First-principles data

We ran PBE on GaBPSb [No. 156] (under uniaxial strain of -4.5% in the [0001] direction, other dimensions fixed) and found that its E_strained − E_unstrained is 30.34 meV per atom and its uniaxial stress σ (positive in tension) is -11.34 GPa.
When ZrWGe2 [No. 187] is calculated with PBEsol, the cell volume per atom is 18.1 Å³ per atom.